Computed values

GGA-PBEsol run on orthorhombic Rh₅W₃ in Amm2, orthorhombic, at 6 GPa finished: volume = 13.9 Å³/atom